First-principles data

compound  symmetry  case  method  remark  result
Ca2YS3  P-3m1  -  hybrid DFT (HSE06)  -  volume 22 A^3/atom
D022 NbAl3  -  shear strain of +1.5% between the [100] and [001] directions  hybrid DFT (HSE06)  -  electronic DOS in a window of about ±0.2 eV centered on the Fermi energy 0.118 states/eV per atom; strain energy E_s 1.270 meV atom⁻¹; shearing stress (τ) 1.727 GPa
Ag2RuBr6  R-3  -  r2SCAN+rVV10  -  total magnetic moment per atom 0.2 μB per atom
Ag2HgSnSTe3  Cm  +0.8% (010) biaxial strain  DFT (r2SCAN)  -  cell length a 8.891 angstrom; b 8.937 angstrom; lattice parameter c 7.739 angstrom; ρ_calc 6.235 g cm⁻³; nearest-neighbor distance averaged over all atoms 2.640 angstrom; d_min(S–first shell) 2.446 angstrom
Sc-Ti-Re-Al compound Sc2Ti2ReAl3  I-4m2  -  hybrid DFT (HSE06)  -  E_form -0.5 eV per atom
InGa2AlAs4 (indium gallium aluminum arsenide)  P-42m  -  DFT (r2SCAN)  -  E_form -0.5 eV per atom
NaLi2AcP2 (sodium lithium actinium phosphide)  P-3m1  +0.8% uniaxial strain parallel to [0001]  hybrid DFT (HSE06)  -  calculated VBM–CBM gap 1.5 eV
Ba2Pt4GeSb3  P-4m2  +1.6% biaxial strain in the (110) plane  DFT (r2SCAN)  -  strain energy E_s 4.173 meV atom⁻¹; mean in-plane stress (negative in compression) 1.810 GPa
Y3P2 (yttrium phosphide)  R-3m  -  MACE-MPA-0 (machine-learned potential)  -  volume 26 A^3/atom
Mo2CoNi2Si4  P3m1  -  DFT (r2SCAN)  -  calculated VBM–CBM gap 0.0 eV
Mg2AgAlTe4  I-42m  -  BEEF-vdW  -  elastic-constant Debye temperature T_D 182.9 K
C3Si7  Cm  +1.6% (001) biaxial strain  MEAM (force field)  -  strain energy E_s 5.605 meV atom⁻¹; mean in-plane stress (negative in compression) 3.915 GPa
Ca2TiO3F2  P4/nmm  -  SevenNet-l3i5 (machine-learned potential)  without LO-TO splitting  maximum zone-center phonon frequency (no LO-TO splitting) 852 cm⁻¹
CdZn5Se4Te2  P31m  -  r2SCANh  -  calculated VBM–CBM gap 1.9 eV
Ni3InSnS2 (nickel indium tin sulfide)  R-3m  -1.5% (0001) biaxial strain  DFT (r2SCAN)  -  strain along the (0001) plane normal 1.018 %
Nb3CrAl2B2 (niobium chromium aluminum boride)  P3m1  -  DFT (PBEsol)  -  E_form -0.3 eV per atom